Simulation summary

## amorphous WO3 surface bearing 4.1 OH groups per square nanometer, a model of the native oxide on W metal, reaction C4H10O3P* + H2 → BuPO3H2 + H* at a full inhibitor layer of butylphosphonic acid (bound by BuPO3H2 + OH* → PC4H10O3* + H2O; 1.4 per nm²), in-plane cell area 1.46 nm²
r2SCAN+rVV10 results
remark: one patch of a glass that a learned potential made; other bonds change too
length of the new H-W bond in the product: 1.73 angstrom